Computed values

| Crystal | Symmetry | System | Functional | Remark | Result |
|---|---|---|---|---|---|
| wurtzite AlN | P63mc | Zr on Al's site next to interstitial N, in its lowest form at each charge | HSE06 | not checked against measurements | relaxation volume at charge +1, Fermi level at the top of the valence band 18.1 Å^3; Ω_rel for q = +1 with EF at the conduction-band minimum 25.1 Å^3; slope of defect formation energy vs. (001) biaxial tensile strain, charge state +1, Fermi level at VBM -385 meV/%; minimum ∂E_form/∂ε over orientations, uniaxial tension along [100] with lateral relaxation, charge state +1, Fermi level at Ev -175 meV/%; maximum strain derivative of the defect formation energy over orientations, uniaxial tension along [100], charge state +1, Fermi level at the VBM -70 meV/% |
| amorphous GeSe network | - | one H2O molecule | r²SCAN+rVV10 | not checked against measurements; a learned potential made the glass; in some cells a lower path may be missing, or what the saddle joins is unconfirmed, or the barrier is only a lower bound for its path | median permeation activation energy EP (5 cells, maximum along the most favorable pathway through the glass, measured from the free gas) 0.61 eV; ZPE-corrected permeation barrier (highest point on the lowest-barrier path through the glass, relative to the free gas, median of 5 cells) 0.67 eV; median migration energy Em of 5 model cells (deepest site to the peak of the lowest-barrier path across the glass) 1.10 eV; activation energy for diffusion with ZPE correction (peak of the most favourable route through the glass, measured from the lowest-energy site, median across 5 cells) 1.08 eV |
| antiparallel bilayer of Bi2Te3 in AbCaB CbAcB stacking | - | registry given bottom first, anions in caps | optB86b-vdW | not checked against measurements | electrostatic potential offset between vacuum plateaus (top minus bottom) 59.3 mV; ω_shear (rigid layers) 11.7 cm⁻¹; rigid-layer breathing mode frequency 18.7 cm⁻¹; avg. ESP at upper-layer atoms minus avg. ESP at lower-layer atoms 56.1 mV |
| the gas-phase dissociative ionization e⁻ + TeMe(NEt2) → TeMe⁺ + NEt2 + 2 e⁻ | - | - | CCSD(T)//ωB97X-D3(BJ) | not checked against measurements | thermodynamic threshold (T = 0 K) 10.06 eV |
| wurtzite GaN | P63mc | Cd on Ga's site next to Mn on Ga's site, charge 0, spin 3/2, about Cs symmetry, nucleus: N with 1 Mn at 1.79 Å, 2 Ga at 1.96 Å and 1 Cd at 2.26 Å, 1.79 Å from the atom with the most spin | HSE06 | - | site-projected net spin of p character (PAW sphere) -0.105 electrons |
| single Ni atom adsorbed at a close-packed step of Ta(110) | - | - | transition-state theory on PBEsol | the same calculation in r2SCAN+rVV10 missed its lab check on barriers | Γ_hop per path on the terrace at 25 °C 2900 s⁻¹; Γ_hop per path on the terrace at 100 °C 170000 s⁻¹; Γ_hop per path on the terrace at 250 °C 1.7e+07 s⁻¹; Γ_hop per path on the terrace at 400 °C 2.2e+08 s⁻¹ |
| amorphous In-Ga oxide (In:Ga = 1:1) | - | Ga atom (bonded to 4 O; 2.91 Å from the defect) at an O vacancy with one H 2.1 Å away (charge -1; as H on metal; the missing O was bonded to 2 In and 1 Ga; the metals nearest to the vacant site are Ga at 1.6 Å, In at 2.0 Å, In at 2.2 Å, In at 3.7 Å and Ga at 3.7 Å) | LAK on r²SCAN geometries | such values missed their lab check; a learned potential made the glass; it may ionize in a larger cell; metals trap two of the electrons, and in HSE06 such forms are almost never as stable as charge +1 | ⁷¹Ga quadrupole coupling constant (C_Q) 19.1 MHz |
| gallium antimonide GaSb | - | hydrogen interstitial, net charge -1 e | PBEsol | from a small supercell, whose images affect the defect strongly; the host's gap nearly or wholly closes in this functional | on-site force constant of H along the softest direction 1.3 eV/Å²; on-site force constant of H along the intermediate principal axis 1.3 eV/Å²; on-site force constant of H along the stiffest direction 8.7 eV/Å² |